Computed values

Crystal	Space group	System	Theory	Remark	Result
a C dangling bond (backed by three Si) near the interface of SiO2 on the polar faces of 4H-SiC	-	0.8 Å into the 4H-SiC from interface 2, the C face, (000-1), of 4H-SiC against SiO2, total charge 0, reaction: C• + HF → C-F + H	RPBE	one path at one site in one model; not checked against measurements	forward activation energy 3.35 eV; activation energy of the reverse reaction 0.63 eV; energy change of the reaction (products minus reactants) 2.72 eV
Mg3Pt intermetallic	P63/mmc	geometry optimized at the r²SCAN level	r2SCAN + SOC	-	(ρ₀λ)_a, constant mean free path 12.1 ×10⁻¹⁶ Ω m²; product of bulk resistivity and electron mean free path for current along c, with constant mean free path 14.9 ×10⁻¹⁶ Ω m²; resistivity-mean free path product ρλ in the constant-λ approximation (from the orientationally averaged conductivity) 12.9 ×10⁻¹⁶ Ω m²
a shorted capacitor of tetragonal (P4mm) BaTiO3 (001) between TiN(001) electrodes	-	17 cation planes thick, ending in TiO2, rock-salt TiN strained to fit the film, abrupt single-domain model, planes counted from the interface that the polarization points away from	r2SCAN+rVV10	not checked against measurements; the electrode is strained by up to 6.1%	polar cation–anion off-centring along the film normal in cation layer 13 0.09 Å; polar cation–anion off-centring along the film normal in cation layer 14 0.06 Å; polar cation–anion off-centring along the film normal in cation layer 15 0.06 Å; polar cation–anion off-centring along the film normal in cation layer 16 0.04 Å; polar cation–anion off-centring along the film normal in cation layer 17 -0.01 Å
solid As4O6 (SMILES O1[As]2O[As]3O[As]1O[As](O2)O3)	-	molecular crystal, space group Fd-3m, 2 formula units per primitive cell	r2SCAN-D4//rev-vdW-DF2	the same calculation in rev-vdW-DF2 missed its lab check on differences between like compounds	static sublimation energy without vibrational contributions 128.0 kJ mol⁻¹; heat of sublimation at 298 K 123.5 kJ mol⁻¹; change in D4 dispersion energy on sublimation (static, gas minus crystal) 60.8 kJ mol⁻¹
CoSi2 (cobalt silicide)	-	A-type step on the (111) surface, fluorite structure, unreconstructed, terrace ending in a whole Si-Co-Si layer, one layer high, from the vicinal (223) surface with terraces 15.2 Å wide, second lowest-energy edge termination in PBEsol at midway chemical potentials, whose least coordinated atom is Si with 5 neighbours, stoichiometric, mean over the Co atoms with 7 neighbours within 2.76 Å	PBEsol	-	outward displacement from the bulk position normal to the vicinal surface 0.00 Å; mean bond strain with respect to the bulk crystal -0.6 %; mean energy of the filled d states (EF set to zero) -2.20 eV
isolated neutral Li–Ag atom pair	-	zero of energy at infinitely separated atoms, lowest electronic state obtained	scalar-relativistic r2SCAN	not checked against measurements	V(r = 1.4 Å) 3.842 eV; V(r = 1.5 Å) 2.024 eV; V(r = 1.6 Å) 0.765 eV; V(r = 1.8 Å) -0.737 eV; V(r = 2 Å) -1.456 eV
dissociative electron attachment to gas-phase B(SiCl3)Cl2 forming SiCl3⁻ and BCl2	-	-	PBE0-D3(BJ)//ωB97X-D3(BJ)	not checked against measurements	0 K thermochemical threshold energy 0.80 eV
bare W(110)	-	tetrakis(dimethylamido)hafnium adsorbed, 1.13 nm² cell, gas at 10 Pa	transition-state theory on r2SCAN+rVV10	-	log10 of the equilibrium site occupancy (fraction of sites) by the intact molecule at 250 °C, neglecting reactions 0.0